DFT-HSE06 predicts that Ga on the Ge site in Ag2GeSiTe4 in Fmm2 (1 in every 4 substituted) has a calculated gap between the highest occupied and lowest unoccupied levels of 0.000 eV.

SG4 gives LaAu9Zn3 intermetallic in P-1 a density of electronic states g(E) within roughly 0.4 eV on either side of the Fermi level of 0.352 states/eV per atom.

rev-vdW-DF2+SOC predicts that a (100)-oriented surface of chromium arsenide (CrAs2) in C2/m (3.8 Å thick layer) has a density of electronic states g(E) within roughly 0.2 eV on either side of the Fermi level of 0.535 states/eV per atom, a largest atomic spin magnetic moment of 1.902 Bohr magnetons and a largest single-atom μ_orb (magnitude) of 0.005 Bohr magnetons.

DFT-r2SCAN predicts that zirconium gallium oxide (Zr3GaO) in Cmcm has a cell volume per atom of 17.0 Å3/atom.

DFT-HSE06 gives P on the C site (5-fold site) in magnesium carbide (Mg2C3) in C2/m (1 in every 24 substituted) a calculated gap between the highest occupied and lowest unoccupied levels of 0.000 eV.

HISS predicts that a (010)-cut slab of BiSb3Te6 (around 8 Å in thickness, indices relative to the ordered structure's axes, outermost Te exchanged for S) has a calculated direct band gap of 1.179 eV.

DFT-r2SCAN gives a (001)-oriented surface of vanadium palladium nickel germanide (VPd2NiGe2) in P21/m (7.2 Å thick layer) a net spin moment of 0.46 Bohr magnetons per atom.

LAK predicts that Y3Pd2Mg intermetallic in P4/mmm has a density of electronic states g(E) within roughly 0.4 eV on either side of the Fermi level of 0.653 states/eV per atom.